Simulation summary

- thermal ALD of WSi<sub>2</sub> on the Si-terminated (112) face of WSi<sub>2</sub> in its tetragonal structure (WO<sub>2</sub>Cl<sub>2</sub> pulse then SiH<sub>3</sub>N(CH<sub>3</sub>)<sub>2</sub> pulse), doses: 10 Pa for 2 s then 100 Pa for 10 s, with 5 s purges: a mean-field microkinetic model on rev-vdW-DF2 (worse than guessing on published processes) (remark: this model missed its lab check; some by-products' volatility is assumed; saturation is unsure, as dense layers rebuild the surface; no growth of WSi2, with solid SiO2 favoured; that may be false, as this functional puts deposition too far uphill; not yet steady) net Si GPC at 100 °C 0.00 atoms/nm², net W GPC at 100 °C 0.00 atoms/nm², net Si GPC at 200 °C 0.011 atoms/nm², net W GPC at 200 °C 0.0053 atoms/nm²
- three-step thermal ALD of TiSi<sub>2</sub> on silicon-terminated C54-phase TiSi<sub>2</sub>(111) with Ti(CH<sub>3</sub>)Cl<sub>3</sub>, SiCl<sub>4</sub> and H<sub>2</sub> pulsed in that order, doses: 10 Pa for 2 s then 100 Pa for 10 s then 100 Pa for 10 s, with 5 s purges: a mean-field microkinetic model on optB88-vdW//rev-vdW-DF2 (worse than guessing on published processes) (remark: this model missed its lab check; the model has no sink for the precursor's carbon, so any that stays limits growth; saturation is unsure, as dense layers rebuild the surface; no growth of TiSi2, with solid C favoured; that may be false, as this functional puts deposition too far uphill) net Si GPC at 400 °C -0.057 atoms/nm², net Ti GPC at 400 °C -0.029 atoms/nm²
- thermal ALD of TaSi<sub>2</sub> on Si-terminated TaSi<sub>2</sub>(10-12) using TaI<sub>5</sub>, Si<sub>2</sub>Cl<sub>6</sub> and H<sub>2</sub> in sequence, doses: 10 Pa for 2 s then 100 Pa for 10 s then 100 Pa for 10 s, with 5 s purges: a mean-field microkinetic model on r2SCAN+rVV10//rev-vdW-DF2 (worse than guessing on published processes) (remark: this model missed its lab check; growth from the precursor alone may be false; no growth of TaSi2, with solid Ta3I7 favoured; that may be false, as this functional puts deposition too far uphill; not yet steady) net Si GPC at 200 °C -0.0092 atoms/nm², net Ta GPC at 200 °C 0.00 atoms/nm²